According to r2SCAN+rVV10 shifted to the HSE06 gap, tetragonal Rb2PdI2Br4 (space group I4/mmm, No. 139) has a photon energy at which the direct absorption coefficient reaches 10 μm⁻¹ of 1.52 eV and an ideal solar cell efficiency for a 0.5 μm thick absorber with direct absorption only of 21.7 %.

According to r2SCAN shifted to the HSE06 gap, cubic Gd2O3 has a photon energy at which the direct absorption coefficient reaches 10 μm⁻¹ of 5.90 eV, a 589 nm absorption coefficient due to k-conserving transitions of 0.00 per μm and an ideal solar cell efficiency for a 0.5 μm thick absorber with direct absorption only of 0.0 %.

At the r2SCAN+U+rVV10 shifted to the HSE06 gap level, Fr2KMoCl6 (space group Fm-3m) shows a photon energy at which the direct absorption coefficient reaches 10 μm⁻¹ of 5.25 eV, a 589 nm absorption coefficient due to k-conserving transitions of 0.00 per μm and an ideal solar cell efficiency for a 0.5 μm thick absorber with direct absorption only of 0.0 %.

At the r2SCAN+rVV10 shifted to the HSE06 gap level, Rb(O2)F2 (space group P-1) shows a photon energy at which the direct absorption coefficient reaches 10 μm⁻¹ of 2.36 eV, a 589 nm absorption coefficient due to k-conserving transitions of 0.00 per μm and an ideal solar cell efficiency for a 0.5 μm thick absorber with direct absorption only of 14.7 %.

At the r2SCAN shifted to the HSE06 gap level, cubic RbCaIrH6 (space group F-43m, No. 216) shows a photon energy at which the direct absorption coefficient reaches 10 μm⁻¹ of 5.34 eV, a 589 nm absorption coefficient due to k-conserving transitions of 0.00 per μm and an ideal solar cell efficiency for a 0.5 μm thick absorber with direct absorption only of 0.0 %.

According to r2SCAN shifted to the HSE06 gap, cubic Cs2CdZnF6 (space group Fm-3m, No. 225) has a photon energy at which the direct absorption coefficient reaches 10 μm⁻¹ of 7.43 eV, a 589 nm absorption coefficient due to k-conserving transitions of 0.00 per μm and an ideal solar cell efficiency for a 0.5 μm thick absorber with direct absorption only of 0.0 %.

At the r2SCAN shifted to the HSE06 gap+SOC level, cubic Rb2LiSbF6 (space group Fm-3m, No. 225) shows a photon energy at which the direct absorption coefficient reaches 10 μm⁻¹ of 5.61 eV, a 589 nm absorption coefficient due to k-conserving transitions of 0.00 per μm and an ideal solar cell efficiency for a 0.5 μm thick absorber with direct absorption only of 0.0 %.

At the r2SCAN shifted to the HSE06 gap level, cubic double perovskite Sr2AlSbO6 shows a photon energy at which the direct absorption coefficient reaches 10 μm⁻¹ of 6.06 eV, a 589 nm absorption coefficient due to k-conserving transitions of 0.00 per μm and an ideal solar cell efficiency for a 0.5 μm thick absorber with direct absorption only of 0.0 %.

According to r2SCAN+rVV10 shifted to the HSE06 gap, Rb2CaCdCl6 (space group Fm-3m) has a photon energy at which the direct absorption coefficient reaches 10 μm⁻¹ of 6.50 eV, a 589 nm absorption coefficient due to k-conserving transitions of 0.00 per μm and an ideal solar cell efficiency for a 0.5 μm thick absorber with direct absorption only of 0.0 %.

According to r2SCAN shifted to the HSE06 gap, cubic Zn3B7O13Cl boracite has a photon energy at which the direct absorption coefficient reaches 10 μm⁻¹ of 7.45 eV, a 589 nm absorption coefficient due to k-conserving transitions of 0.00 per μm and an ideal solar cell efficiency for a 0.5 μm thick absorber with direct absorption only of 0.0 %.

According to r2SCAN shifted to the HSE06 gap, CaCu3Ga2Sb2O12 (space group Pn-3) has a photon energy at which the direct absorption coefficient reaches 10 μm⁻¹ of 4.37 eV, a 589 nm absorption coefficient due to k-conserving transitions of 0.00 per μm and an ideal solar cell efficiency for a 0.5 μm thick absorber with direct absorption only of 0.5 %.

At the r2SCAN shifted to the HSE06 gap level, rhombohedral Na3Ir2O6 (space group R-3, No. 148) shows a photon energy at which the direct absorption coefficient reaches 10 μm⁻¹ of 1.08 eV and an ideal solar cell efficiency for a 0.5 μm thick absorber with direct absorption only of 26.2 %.